* rhombohedral Sb₂Se₂S in R3̄m, Zn_Sb defect: a hydrogen-like model (on r2SCAN+rVV10's band mass) (remark: a hydrogen-like estimate) acceptor CTL w.r.t. VBM 0.00 eV, depth of the defect's deepest level from the nearer band edge 0.00 eV
* (100) triclinic SrHg₇Zn₈S₁₆ surface in P1: r2SCAN (remark: perhaps lowered by a distortion) E_surf 0.36 J m-2
* Hg8Cd7SnO16 in C2/m, (120) surface: r2SCAN E_surf 0.45 J m-2
* h-YInO₃: r2SCAN+rVV10 ΔEf -2.91 eV/atom
* monoclinic Pd₇Se₂ in P2₁/c, compare: mixture: PBEsol GGA-PBEsol bandgap Eg 0.00 eV
* Sc4SbS3 in R-3m: r2SCAN+rVV10 magnetization M 0.00 μB per atom
* tetragonal MgHf₂Ni₉ in P4/mmm: r2SCAN theoretical density 10.28 g/cm³, ΔE vs. competing phases 35 meV/atom, atomisation energy per atom 5.04 eV/atom, N(EF) 0.38 per eV per atom
* (021) monoclinic Co₁₅GaB₁₆ surface in Cm, no spin: r2SCAN E_surf 1.92 J m-2
* (001) tetragonal Mn₅B₃ surface in I4/mcm: RPBE RPBE-calculated oxygen adsorption energy ΔE_O* -0.94 eV, adsorption energy of CO calculated with the RPBE functional -1.72 eV, ΔE(*O) − ΔE(*CO) (GGA-RPBE) 0.78 eV
* tetragonal ZrNbSb in I4/mmm: r2SCAN bulk elastic modulus 133 GPa
* 1T-TaTe₂ in P3̄m1: r2SCAN+rVV10 sliding energy barrier 2.23 meV/Å², energy barrier for interlayer sliding at the more resistant gap if two exist 2.23 meV/Å²
* hexagonal LaNi₄B in P6/mmm: r2SCAN+rVV10 shear modulus μ 74 GPa, Young's modulus (Y) 193 GPa
* tetragonal MoCd₈Zn₇Si₁₆P₃₂ in I4̄: r2SCAN shear modulus μ 49 GPa, Young's modulus (Y) 124 GPa
* monoclinic CrWO₄ in C2/m: r2SCAN dominant facet family's share of the equilibrium crystal shape (ECS) area 25 %, average surface energy γ_avg of the Wulff particle 1.69 J m-2, Wulff crystal sphericity 0.90
* LaRuGa3 in Pm-3m, (110) surface: r2SCAN+rVV10 E_surf 1.52 J m-2
* (110) cubic NaSrMnH₆ surface in F4̄3m: r2SCAN ionization potential (IP) 3.28 eV
* monoclinic GaTaO₃ in C2/m: r2SCAN ΔEf -2.35 eV/atom
* Hf26Zr13BN26 in R3, no spin: r2SCAN ΔEf -1.60 eV/atom
* (111) pyrochlore Gd₂Zr₂O₇ surface: r2SCAN E_surf 1.01 J m-2
* orthorhombic HfTa₃Si₂ in Fmm2, compare: mixture: LDA calculated Eg (LDA) 0.00 eV
* rhombohedral Ba₃(AsO₄)₂ in R3̄m: r2SCAN+rVV10 theoretical density 5.67 g/cm³, ΔE vs. competing phases -184 meV/atom, atomisation energy per atom 5.33 eV/atom; vs measured: density 5.6 g/cm³ (trigonal)
* tetragonal SrAg₂GeS₄ in I4̄2m: DD-r2SCANH with spin-orbit coupling DD-r²SCANH direct–fundamental gap difference Eg,dir − Eg 0.48 eV
* KPtAs in P213: r2SCAN bulk elastic modulus 60 GPa
* (001) orthorhombic BaAu₂SnS₄ surface in C222₁: r2SCAN+rVV10 E_surf 0.51 J m-2